Calculated properties

Formula; Symmetry; Case; Functional; Remark; Result
PdAuAl₂; #225; -; PET-MAD-S 1.6 (machine-learned potential); -; "G_VRH 27.49 GPa; Young's modulus (Voigt–Reuss–Hill average) 77.52 GPa; highest zone-center phonon frequency of the computed cell 263.1 cm^-1; energy relative to the P3̄m1 phase -73.08 meV per atom; VRH Poisson's ratio 0.410"
LiMnSb; #129; -; HSE06 hybrid DFT; not the ground state; calculated band gap 0.00 eV
AsS; C2/c; at 4.5 GPa; DFT-LDA; doubtful; effective mass of electrons 0.37 m_e
HgZnO2; R-3m; -0.8% biaxial strain in the (10-10) plane; r2SCAN meta-GGA; doubtful: a label or description may not fit the structure that was computed; volume 13.3 A^3/atom